Q: What does DFT-r2SCAN give for pyrochlore Lu2Ti2O7 (Fd-3m) (+1% biaxial strain in the (001) plane)?
A: The volume is 11.5 A^3/atom.

Q: What does DFT-PBEsol give for NaIrSSe (R3m)?
A: The lowest optical phonon frequency at Γ (imaginary shown as negative) is -77.72 cm⁻¹.

Q: What does DFT-PBEsol give for ordered Hf₁.₅Zr₀.₅Sn (P4̄m2) ((001)-plane biaxial strain: -1%) (remark: without LO-TO splitting)?
A: The top zone-centre optical mode is 235 cm⁻¹.

Q: What does DFT-HSE06 give for Al₂SSe₂ (Cc) ((010)-plane biaxial strain: +1%)?
A: The calculated bandgap energy is 3.49 eV.